{"compound": "ReLiNaI6", "space_group": "P312", "method": "HSE06", "remark": "not the ground state; doubtful: it includes the strain energy of another functional's geometry", "ΔH_mix relative to Li2ReI6 (P-31m) and Na2ReI6 (P-31m) [meV/atom]": 5.232}